First-principles data

Compound & Space group & System & Functional & Remark & Result \\
\hline
ReSe4V & No. 8 & 2 GPa & r2SCAN+rVV10 & - & electronic DOS in a window of about ±0.2 eV centered on the Fermi energy 0.314 states/eV per atom \\
B2Ir3Pu & No. 191 & - & PBEsol+SOC & - & electronic DOS in a window of about ±0.2 eV centered on the Fermi energy 0.943 states/eV per atom; largest single-site spin moment (m_max) 4.752 μB; maximum absolute site-resolved orbital moment m_orb 2.947 μB \\
L12 Rh3Ti & - & ε_biax = +1.2% in the (110) plane & DFT (LDA) & doubtful: the k-mesh, or the interpolation on it, may be too coarse & electronic DOS in a window of about ±0.2 eV centered on the Fermi energy 0.987 states/eV per atom \\
N3Zr4 & No. 160 & ε_biax = -1.6% in the (0001) plane & LAK & doubtful: the average over energy may be far from the value at the Fermi level itself, and can even change the other way & electronic DOS in a window of about ±0.2 eV centered on the Fermi energy 0.624 states/eV per atom \\
AlNi3Si2 & No. 123 & 2.5 GPa & r2SCAN-L & - & electronic DOS in a window of about ±0.2 eV centered on the Fermi energy 0.258 states/eV per atom \\
C3GeSi & No. 160 & - & DFT (LDA) & - & electronic DOS in a window of about ±0.2 eV centered on the Fermi energy 0.127 states/eV per atom \\
MoTiCSi & R3m & at 1.5 GPa & TPSS & - & electronic DOS in a window of about ±0.2 eV centered on the Fermi energy 0.764 states/eV per atom; average band velocity magnitude at E_F 3.441 10⁵ m/s \\
TaNi2Al5 & I4/mmm & - & r2SCAN+rVV10 & - & electronic DOS in a window of about ±0.2 eV centered on the Fermi energy 0.263 states/eV per atom \\